Al5Co2Ni2Rh (Amm2, No. 38) | DFT-PBEsol | density of states within about 0.4 eV of the Fermi energy: 0.489 states/eV per atom
orthorhombic strontium molybdate(IV) | MS1 | density of states within about 0.4 eV of the Fermi energy: 0.389 states/eV per atom
Ga4N3As (Pmn21), neutral Ga vacancy (site 2 of 4), 32-atom cell | r²SCAN+SOC | density of states within about 0.4 eV of the Fermi energy: 0.233 states/eV per atom
Pd2PtSc (P4/mmm, No. 123), neutral Pt on the Pd site (Pt_Pd), 32-atom cell | hybrid DFT (HSE06) | density of states within about 0.4 eV of the Fermi energy: 0.477 states/eV per atom
Co2MgV (P4/mmm, No. 123) | r²SCAN+rVV10 | density of states within about 0.4 eV of the Fermi energy: 0.529 states/eV per atom | spin polarization near the Fermi level: 30.00 % | largest local magnetic moment (spin contribution): 1.083 μB
W2V2S5Se3 (P3m1) | GAM | density of states within about 0.4 eV of the Fermi energy: 0.225 states/eV per atom | spin polarization near the Fermi level: -20.40 % | largest local magnetic moment (spin contribution): 1.217 μB
Co7Cu (Fm-3m, No. 225), neutral vacant Co site (Va_Co) (next to 12 Co), 32-atom cell | DFT-PBEsol | density of states within about 0.4 eV of the Fermi energy: 1.170 states/eV per atom | spin polarization near the Fermi level: -68.09 % | largest local magnetic moment (spin contribution): 1.737 μB
V (vanadium) (Im-3m, No. 229), Pd substitutional (Pd_V), 1 in 32 | TM | density of states within about 0.4 eV of the Fermi energy: 1.501 states/eV per atom
InMg5Pd (P4/mmm, No. 123) | DFT-PBEsol | density of states within about 0.4 eV of the Fermi energy: 0.352 states/eV per atom
C4Hf3Zr (Pm-3m, No. 221) | DFT-PBEsol | density of states within about 0.4 eV of the Fermi energy: 0.146 states/eV per atom
Ge2NiRuTi2 (Pmn21, No. 31) | hybrid DFT (HSE06) | density of states within about 0.4 eV of the Fermi energy: 0.474 states/eV per atom
Au3GaSr2 (Pmm2, No. 25) | DFT (r2SCAN) | density of states within about 0.4 eV of the Fermi energy: 0.498 states/eV per atom